{"formula": "wurtzite gallium(III) nitride", "sg": "P63mc", "case": "gallium-site osmium (OsGa), charge +2, spin 1/2, about Cs symmetry, nucleus: Ga with 4 N at 1.91 to 2.05 Å, 3.21 Å from the atom with the most spin, mean of 2 alike", "xc": "hybrid DFT (HSE06)", "⁶⁹Ga quadrupole coupling constant [MHz]": 33.9, "quadrupole asymmetry parameter": 0.17, "∫(ρ↑ − ρ↓) dV over the atom's Voronoi cell [electrons]": 0.011, "s contribution to the site's PAW-sphere spin magnetisation [electrons]": 0.003, "spin-up minus spin-down p occupation in the atom's PAW sphere [electrons]": 0.009, "d contribution to the site's PAW-sphere spin magnetisation [electrons]": 0.002}
{"formula": "β-gallia", "sg": "C2/m", "case": "magnesium-zinc pair (MgGa–ZnGa), charge -1, spin 1/2, on the Ga site with 4 O at a mean 1.84 Å and the Ga site with 6 O at a mean 2.00 Å, about C1 symmetry, nucleus: Ga with 6 O at 1.94 to 2.10 Å, 3.4 Å from the atom with the most spin", "xc": "DD-PBE0 on HSE06 geometries", "⁶⁹Ga quadrupole coupling constant [MHz]": -13.5, "∫(ρ↑ − ρ↓) dV over the atom's Voronoi cell [electrons]": -0.001}